DFT results

Calculations on In2S3 [R-3c] (-1% biaxial strain in the (11-20) plane) with DFT (r2SCAN) yield a lowest optical-branch frequency at the BZ center (negative for an imaginary mode) of 65.62 cm-1.
With DFT (PBEsol), we obtain for Cs2NaP [P63/mmc] (remark: doubtful) a ⟨ε∞⟩ of 7.610 and an isotropically averaged refractive index n(λ → ∞) of 2.759.